Simulation summary

With r²SCAN+rVV10, we obtain for monoclinic (P21/c) ZrO2 with Sc on 12.5% of the cation sites and Ta on 12.5% of the cation sites (stress-free, one quasi-random Zr24Sc4Ta4O64 cell) (remark: not checked against measurements) an energy relative to the polar o-phase (Pca2_1) of -36.3 meV per formula unit.

With HSE06 on r²SCAN+rVV10 geometries, we obtain for tetragonal (P42/nmc) Hf0.5Zr0.5O2 with Dy on 6.25% of the cation sites and compensating vacancies on 1.56% of the O sites (stress-free, one quasi-random Hf15Zr15Dy2O63 cell) (remark: the same calculation in r2SCAN+rVV10 missed its lab check) an energy relative to the polar o-phase (Pca2_1) of 22.2 meV per formula unit.

Calculations on ZrO2 in the tetragonal P42/nmc structure with Ca replacing 6.25% of the cations, charge-balanced by vacancies on 3.12% of the O sites (zero stress, one Zr30Ca2O62 special quasirandom structure (SQS)) with DFT (PBEsol) (remark: the same calculation in r2SCAN+rVV10 missed its lab check; the polar phase is strongly distorted) yield an energy relative to the polar o-phase (Pca2_1) of -21.4 meV per formula unit.

Calculations on Te-substituted ZrO2 with the tetragonal P42/nmc structure and an Te cation fraction of 6.25% (zero stress, one Zr30Te2O64 special quasirandom structure (SQS)) with DFT (PBEsol) (remark: the same calculation in r2SCAN+rVV10 missed its lab check) yield an energy relative to the polar o-phase (Pca2_1) of 43.0 meV per formula unit.

Calculations on tantalum- and nitrogen-doped tetragonal HfO2 (space group P42/nmc) with Ta on 6.25% of the cation sites and N on 3.12% of the anion sites (zero stress, one Hf30Ta2O62N2 special quasirandom structure (SQS)) with DFT-LDA (remark: the same calculation in r2SCAN+rVV10 missed its lab check; the tetragonal cell is distorted, and is tetragonal only on average) yield an energy relative to the polar o-phase (Pca2_1) of 65.0 meV per formula unit.

With DFT (PBEsol), we obtain for Al,Ta co-doped antipolar orthorhombic Pbca ZrO2 with 12.5% Al and 12.5% Ta on the cation sites (zero stress, one Zr24Al4Ta4O64 special quasirandom structure (SQS)) (remark: not checked against measurements) an energy relative to the polar o-phase (Pca2_1) of 21.5 meV per formula unit.

With r2SCAN meta-GGA, we obtain for Cr:Hf0.5Zr0.5O2 in the antipolar Pbca phase, 6.25 cation% Cr, with compensating V_O on 1.56% of O sites (zero stress, one Hf15Zr15Cr2O63 special quasirandom structure (SQS)) (remark: not checked against measurements) an energy relative to the polar o-phase (Pca2_1) of -5.5 meV per formula unit.

With r²SCAN+rVV10, we obtain for antipolar orthorhombic (Pbca) Hf0.5Zr0.5O2 with La on 12.5% of the cation sites and F on 6.25% of the anion sites (stress-free, one quasi-random Hf14Zr14La4O60F4 cell) (remark: not checked against measurements) an energy relative to the polar o-phase (Pca2_1) of -5.2 meV per formula unit.

With r2SCAN meta-GGA, we obtain for Si-doped t-HfO2 (P42/nmc) with 3.12% cation substitution and 3.12% of O sites vacant, the vacancies left uncompensated (zero stress, one Hf31SiO62 special quasirandom structure (SQS)) (remark: the same calculation in r2SCAN+rVV10 missed its lab check; the tetragonal cell has distorted in this method) an energy relative to the polar o-phase (Pca2_1) of 33.6 meV per formula unit.

Calculations on nonpolar orthorhombic Pbcn HfO2 co-doped with 6.25% La on the cation sublattice and 3.12% F on the anion sublattice (zero stress, one Hf30La2O62F2 special quasirandom structure (SQS)) with DFT-LDA (remark: not checked against measurements) yield an energy relative to the polar o-phase (Pca2_1) of 111.0 meV per formula unit.

With r²SCAN+rVV10, we obtain for Ba:ZrO2 in the antipolar Pbca phase, 6.25 cation% Ba, with compensating V_O on 3.12% of O sites (zero stress, one Zr30Ba2O62 special quasirandom structure (SQS)) (remark: not checked against measurements) an energy relative to the polar o-phase (Pca2_1) of -21.9 meV per formula unit.

With r²SCAN+rVV10, we obtain for monoclinic (P21/c) Hf0.5Zr0.5O2 with Al on 6.25% of the cation sites and compensating vacancies on 1.56% of the O sites (stress-free, one quasi-random Hf15Zr15Al2O63 cell) (remark: not checked against measurements) an energy relative to the polar o-phase (Pca2_1) of -33.3 meV per formula unit.

Calculations on monoclinic (P21/c) Hf0.5Zr0.5O2 with Si on 6.25% of the cation sites (stress-free, one quasi-random Hf15Zr15Si2O64 cell) with r2SCAN meta-GGA (remark: not checked against measurements) yield an energy relative to the polar o-phase (Pca2_1) of -49.4 meV per formula unit.

With DFT-LDA, we obtain for antipolar o-ZrO2 (Pbca) doped with 6.25 cat.% Ga and with F on 3.12% of the anion sites (zero stress, one Zr30Ga2O62F2 special quasirandom structure (SQS)) (remark: not checked against measurements) an energy relative to the polar o-phase (Pca2_1) of 0.6 meV per formula unit.

Calculations on non-polar orthorhombic (Pbcn) HfO2 with V on 3.12% of the cation sites and N on 1.56% of the anion sites (stress-free, one quasi-random Hf31VO63N cell) with r²SCAN+rVV10 (remark: not checked against measurements) yield an energy relative to the polar o-phase (Pca2_1) of 52.0 meV per formula unit.

Calculations on antipolar orthorhombic (Pbca) ZrO2 with Yb on 18.8% of the cation sites and compensating vacancies on 4.69% of the O sites (stress-free, one quasi-random Zr26Yb6O61 cell) with DFT (PBEsol) (remark: not checked against measurements; the polar phase is strongly distorted; a more distorted form of the stress-free antipolar phase is lower) yield an energy relative to the polar o-phase (Pca2_1) of 0.5 meV per formula unit.

With r2SCAN meta-GGA, we obtain for Hf0.75Zr0.25O2 with the monoclinic P21/c crystal structure (zero stress, one Hf24Zr8O64 special quasirandom structure (SQS)) (remark: not checked against measurements) an energy relative to the polar o-phase (Pca2_1) of -58.7 meV per formula unit.

Calculations on antipolar orthorhombic (Pbca) Hf0.5Zr0.5O2 with Al on 3.12% of the cation sites and Ta on 3.12% of the cation sites (stress-free, one quasi-random Hf15Zr15AlTaO64 cell) with DFT (PBEsol) (remark: not checked against measurements) yield an energy relative to the polar o-phase (Pca2_1) of -8.9 meV per formula unit.

Calculations on lanthanum and niobium co-doped HfO2, monoclinic P21/c polymorph, 6.25% and 6.25% of cation sites respectively (zero stress, one Hf28La2Nb2O64 special quasirandom structure (SQS)) with HSE06 on r²SCAN+rVV10 geometries (remark: not checked against measurements) yield an energy relative to the polar o-phase (Pca2_1) of -47.8 meV per formula unit.

Calculations on Y,Ta co-doped antipolar orthorhombic Pbca Hf0.5Zr0.5O2 with 6.25% Y and 6.25% Ta on the cation sites (zero stress, one Hf14Zr14Y2Ta2O64 special quasirandom structure (SQS)) with DFT-LDA (remark: not checked against measurements) yield an energy relative to the polar o-phase (Pca2_1) of -16.0 meV per formula unit.

Calculations on the nonpolar Pbcn phase of HfO2 with 12.5% of the cations replaced by Al, 6.25% by Ti and 3.12% of the O atoms removed for charge neutrality (zero stress, one Hf26Al4Ti2O62 special quasirandom structure (SQS)) with r2SCAN meta-GGA (remark: not checked against measurements; the polar phase is strongly distorted) yield an energy relative to the polar o-phase (Pca2_1) of -17.2 meV per formula unit.

With r²SCAN+rVV10, we obtain for monoclinic (P21/c) HfO2 with Nd on 6.25% of the cation sites and compensating vacancies on 1.56% of the O sites (stress-free, one quasi-random Hf30Nd2O63 cell) (remark: not checked against measurements) an energy relative to the polar o-phase (Pca2_1) of -21.0 meV per formula unit.

With DFT-LDA, we obtain for Hf0.5Zr0.5O2 in the tetragonal P42/nmc structure with Dy replacing 18.8% of the cations, charge-balanced by vacancies on 4.69% of the O sites (zero stress, one Hf13Zr13Dy6O61 special quasirandom structure (SQS)) (remark: the same calculation in r2SCAN+rVV10 missed its lab check; the polar phase is strongly distorted; a more distorted form of the stress-free polar phase is lower; the tetragonal cell is distorted, and is tetragonal only on average; nearer to cubic than to tetragonal) an energy relative to the polar o-phase (Pca2_1) of -84.3 meV per formula unit.

Calculations on In,Ta co-doped antipolar orthorhombic Pbca Hf0.5Zr0.5O2 with 6.25% In and 6.25% Ta on the cation sites (zero stress, one Hf14Zr14In2Ta2O64 special quasirandom structure (SQS)) with DFT (PBEsol) (remark: not checked against measurements) yield an energy relative to the polar o-phase (Pca2_1) of -12.2 meV per formula unit.

Calculations on tetragonal (P42/nmc) HfO2 with Al on 6.25% of the cation sites, Sc on 6.25% of the cation sites and compensating vacancies on 3.12% of the O sites (stress-free, one quasi-random Hf28Al2Sc2O62 cell) with r²SCAN+rVV10 (remark: this method missed its lab check; the tetragonal cell is distorted, and is tetragonal only on average) yield an energy relative to the polar o-phase (Pca2_1) of -21.9 meV per formula unit.

With DFT-LDA, we obtain for P21/c ZrO2 co-doped with 12.5% Gd and 6.25% Ge on the cation sublattice, charge-compensated by vacancies on 3.12% of O sites (zero stress, one Zr26Gd4Ge2O62 special quasirandom structure (SQS)) (remark: not checked against measurements; the polar phase is strongly distorted) an energy relative to the polar o-phase (Pca2_1) of 7.2 meV per formula unit.

With DFT (PBEsol), we obtain for Si-doped antipolar orthorhombic Pbca HfO2 with 9.38% of the cation sites occupied by Si (zero stress, one Hf29Si3O64 special quasirandom structure (SQS)) (remark: not checked against measurements; the polar phase is strongly distorted) an energy relative to the polar o-phase (Pca2_1) of 38.2 meV per formula unit.

Calculations on the P21/c monoclinic phase of ZrO2 with Al dopants at 12.5% of cation sites and charge-neutralizing O vacancies at 3.12% of sites (zero stress, one Zr28Al4O62 special quasirandom structure (SQS)) with r²SCAN+rVV10 (remark: not checked against measurements; the polar phase is strongly distorted) yield an energy relative to the polar o-phase (Pca2_1) of -13.3 meV per formula unit.

With DFT-LDA, we obtain for HfO2 (monoclinic, P21/c) with an overall Al cation-site occupancy of 6.25%, a compensating O-site vacancy fraction of 1.56% and dopants filling in sequence consecutive cation planes parallel to the polar phase's ac plane (relaxed lattice, Hf30Al2O63 simulation cell) (remark: not checked against measurements) an energy relative to the polar o-phase (Pca2_1) of -48.1 meV per formula unit.

Calculations on Ce-doped antipolar orthorhombic Pbca Hf0.5Zr0.5O2 with 3.12% of the cation sites occupied by Ce (zero stress, one Zr16Hf15CeO64 special quasirandom structure (SQS)) with DFT-LDA (remark: not checked against measurements) yield an energy relative to the polar o-phase (Pca2_1) of -14.2 meV per formula unit.

Calculations on monoclinic (P21/c) Hf0.5Zr0.5O2 with Ca on 3.12% of the cation sites and compensating vacancies on 1.56% of the O sites (stress-free, one quasi-random Zr16Hf15CaO63 cell) with r²SCAN+rVV10 (remark: not checked against measurements) yield an energy relative to the polar o-phase (Pca2_1) of -32.0 meV per formula unit.

Calculations on In/Ta co-doped tetragonal ZrO2 (P42/nmc) with 6.25% In and 6.25% Ta on the cation sites (zero stress, one Zr28In2Ta2O64 special quasirandom structure (SQS)) with DFT-LDA (remark: the same calculation in r2SCAN+rVV10 missed its lab check) yield an energy relative to the polar o-phase (Pca2_1) of 21.9 meV per formula unit.